{"compound": "In4As2S3", "space_group": "P3m1", "method": "r2SCAN+rVV10", "mass density [g/cc]": 5.01, "E_hull (compound itself excluded from the hull) [meV/atom]": 97, "atomisation energy per atom [eV atom⁻¹]": 3.37, "density of states at the Fermi energy [per eV per atom]": 0.09}
{"compound": "indium rhodium titanium oxide InRhTiO5", "space_group": "P-1", "method": "r2SCAN", "mass density [g/cc]": 6.23, "E_hull (compound itself excluded from the hull) [meV/atom]": 48, "atomisation energy per atom [eV atom⁻¹]": 5.40}
{"compound": "silver cadmium iron fluoride Ag3CdFe3F14", "space_group": "R-3m", "method": "r2SCAN", "mass density [g/cc]": 4.68, "E_hull (compound itself excluded from the hull) [meV/atom]": 42, "atomisation energy per atom [eV atom⁻¹]": 3.87}
{"compound": "Fe-Ru compound FeRu", "space_group": "P-6m2", "method": "r2SCAN", "mass density [g/cc]": 10.11, "E_hull (compound itself excluded from the hull) [meV/atom]": 139, "atomisation energy per atom [eV atom⁻¹]": 5.34, "density of states at the Fermi energy [per eV per atom]": 0.74}
{"compound": "titanium chromium gallium germanide Ti3Cr3GaGe2", "space_group": "Pnma", "method": "r2SCAN", "mass density [g/cc]": 6.24, "E_hull (compound itself excluded from the hull) [meV/atom]": 79, "atomisation energy per atom [eV atom⁻¹]": 4.27, "density of states at the Fermi energy [per eV per atom]": 0.55}
{"compound": "ordered Cs0.8K0.2S", "space_group": "Cm", "method": "r2SCAN", "mass density [g/cc]": 2.89, "E_hull (compound itself excluded from the hull) [meV/atom]": 57, "atomisation energy per atom [eV atom⁻¹]": 2.90}
{"compound": "Ag2ScRuO5", "space_group": "C2/m", "method": "r2SCAN", "mass density [g/cc]": 6.01, "E_hull (compound itself excluded from the hull) [meV/atom]": 44, "atomisation energy per atom [eV atom⁻¹]": 4.87}
{"compound": "mercury zinc sulfide Hg2ZnS3", "space_group": "Cmc21", "method": "r2SCAN+rVV10", "mass density [g/cc]": 6.70, "E_hull (compound itself excluded from the hull) [meV/atom]": 32, "atomisation energy per atom [eV atom⁻¹]": 2.52}
{"compound": "iron titanium oxide Fe2Ti6O15", "space_group": "Pmm2", "method": "r2SCAN+U", "mass density [g/cc]": 4.15}
{"compound": "Nb-In-Bi compound Nb3InBi", "space_group": "I4mm", "method": "r2SCAN+rVV10", "mass density [g/cc]": 8.99, "E_hull (compound itself excluded from the hull) [meV/atom]": 131, "atomisation energy per atom [eV atom⁻¹]": 5.07, "density of states at the Fermi energy [per eV per atom]": 0.55}
{"compound": "CuGeC", "space_group": "P-3m1", "system": "without spin polarization", "method": "r2SCAN", "mass density [g/cc]": 6.41, "atomisation energy per atom [eV atom⁻¹]": 4.81, "density of states at the Fermi energy [per eV per atom]": 0.211}
{"compound": "BaMgSn2Se6", "space_group": "P-1", "method": "r2SCAN", "mass density [g/cc]": 4.29, "E_hull (compound itself excluded from the hull) [meV/atom]": 92, "atomisation energy per atom [eV atom⁻¹]": 3.50}
{"compound": "Ag2ZnSn", "space_group": "P4/mmm", "method": "r2SCAN+rVV10", "mass density [g/cc]": 8.97, "E_hull (compound itself excluded from the hull) [meV/atom]": 113, "atomisation energy per atom [eV atom⁻¹]": 2.79, "density of states at the Fermi energy [per eV per atom]": 0.31}
{"compound": "BaHfAl", "space_group": "Cmcm", "method": "PBEsol", "mass density [g/cc]": 5.80, "density of states at the Fermi energy [per eV per atom]": 0.70}
{"compound": "BeGa2GeN4", "space_group": "Pc", "method": "r2SCAN", "mass density [g/cc]": 5.58, "E_hull (compound itself excluded from the hull) [meV/atom]": 31, "atomisation energy per atom [eV atom⁻¹]": 4.74}
{"compound": "InAlNbSe5", "space_group": "C2/m", "method": "r2SCAN+rVV10", "mass density [g/cc]": 5.38, "E_hull (compound itself excluded from the hull) [meV/atom]": 90, "atomisation energy per atom [eV atom⁻¹]": 4.15, "density of states at the Fermi energy [per eV per atom]": 0.20}
{"compound": "platinum titanium fluoride PtTiF4", "space_group": "Cmcm", "method": "r2SCAN+U", "mass density [g/cc]": 6.71, "E_hull (compound itself excluded from the hull) [meV/atom]": 90, "density of states at the Fermi energy [per eV per atom]": 0.34}
{"compound": "platinum hafnium sulfide PtHf2S5", "space_group": "C2/m", "method": "r2SCAN+rVV10", "mass density [g/cc]": 6.84, "E_hull (compound itself excluded from the hull) [meV/atom]": 106, "atomisation energy per atom [eV atom⁻¹]": 5.74}
{"compound": "TbMnAsTe", "space_group": "Pmmn", "method": "r2SCAN+rVV10", "mass density [g/cc]": 6.93, "E_hull (compound itself excluded from the hull) [meV/atom]": 37}
{"compound": "scandium titanium nitride ScTi9N9", "space_group": "P-1", "method": "r2SCAN", "mass density [g/cc]": 5.19, "E_hull (compound itself excluded from the hull) [meV/atom]": 18, "atomisation energy per atom [eV atom⁻¹]": 6.60, "density of states at the Fermi energy [per eV per atom]": 0.40}
{"compound": "scandium chromium carbide Sc3CrC4", "space_group": "P63/mmc", "method": "r2SCAN", "mass density [g/cc]": 4.17, "E_hull (compound itself excluded from the hull) [meV/atom]": 140, "atomisation energy per atom [eV atom⁻¹]": 6.16, "density of states at the Fermi energy [per eV per atom]": 0.41}
{"compound": "Cs3Cd2VSe6", "space_group": "C2/c", "method": "r2SCAN", "mass density [g/cc]": 4.35, "E_hull (compound itself excluded from the hull) [meV/atom]": 60, "atomisation energy per atom [eV atom⁻¹]": 3.08}
{"compound": "Ca2Cu3ZnMn2Se8", "space_group": "Cm", "method": "r2SCAN", "mass density [g/cc]": 4.87, "atomisation energy per atom [eV atom⁻¹]": 3.68, "density of states at the Fermi energy [per eV per atom]": 0.187}
{"compound": "zinc titanium nitride Zn3Ti2N4", "space_group": "P21/c", "method": "r2SCAN", "mass density [g/cc]": 5.31, "E_hull (compound itself excluded from the hull) [meV/atom]": 48, "atomisation energy per atom [eV atom⁻¹]": 4.56, "density of states at the Fermi energy [per eV per atom]": 0.03}
{"compound": "CuTe2F", "space_group": "P21/c", "method": "optB86b-vdW", "mass density [g/cc]": 5.82, "E_hull (compound itself excluded from the hull) [meV/atom]": 136}
{"compound": "GeMoO4", "space_group": "C2/m", "method": "r2SCAN", "mass density [g/cc]": 6.34, "E_hull (compound itself excluded from the hull) [meV/atom]": 26, "atomisation energy per atom [eV atom⁻¹]": 5.42}
{"compound": "rubidium potassium aluminum fluoride Rb3KAl4F16", "space_group": "P-4", "method": "r2SCAN", "mass density [g/cc]": 2.95, "atomisation energy per atom [eV atom⁻¹]": 4.90}
{"compound": "ZnMoN2", "space_group": "P-6m2", "method": "r2SCAN", "mass density [g/cc]": 7.96, "E_hull (compound itself excluded from the hull) [meV/atom]": 103, "atomisation energy per atom [eV atom⁻¹]": 4.51}
{"compound": "titanium tin oxide Ti2SnO6", "space_group": "C2/c", "method": "r2SCAN+rVV10", "mass density [g/cc]": 5.19, "E_hull (compound itself excluded from the hull) [meV/atom]": 18, "atomisation energy per atom [eV atom⁻¹]": 6.26}
{"compound": "SiSe4", "space_group": "Iba2", "method": "r2SCAN+rVV10", "mass density [g/cc]": 3.92, "atomisation energy per atom [eV atom⁻¹]": 3.34}
{"compound": "V(AsO3)(O2)", "space_group": "Cc", "method": "r2SCAN", "mass density [g/cc]": 3.09, "E_hull (compound itself excluded from the hull) [meV/atom]": 344, "atomisation energy per atom [eV atom⁻¹]": 4.63}
{"compound": "technetium nickel silicide TcNiSi2", "space_group": "P21", "method": "r2SCAN", "mass density [g/cc]": 7.17, "E_hull (compound itself excluded from the hull) [meV/atom]": 109, "atomisation energy per atom [eV atom⁻¹]": 5.50, "density of states at the Fermi energy [per eV per atom]": 0.41}